Calculated properties

According to HISS, near-interface N_O plus H in an a-HfO₂/a-InGaZn₄O₇ stack (6.7 Å into the amorphous InGaZn4O7 from interface 1) (remark: one site in one model; the passivant doesn't stay bonded at the defect; includes a wider rearrangement of the stack; an unsure charge correction; its depth differs with its charge; the same calculation in HSE06 missed its lab check) has a Fermi level above the amorphous InGaZn₄O₇ VBM at which charge states +6 and 0 have equal formation energy of 2.35 eV.

According to TASK, N_O near the a-Al₂O₃/a-InGaZn₄O₇ interface (6.4 Å into the amorphous InGaZn4O7 from interface 1, at a site bonded to 1 Ga + 1 In + 2 Zn) (remark: one site in one model; a metastable level in HSE06; the glass itself may hold the carrier; includes a wider rearrangement of the stack; not converged with the cell's size; the same calculation in HSE06 missed its lab check) has a Fermi level above the amorphous InGaZn₄O₇ VBM at which charge states +3 and +2 have equal formation energy of 0.65 eV.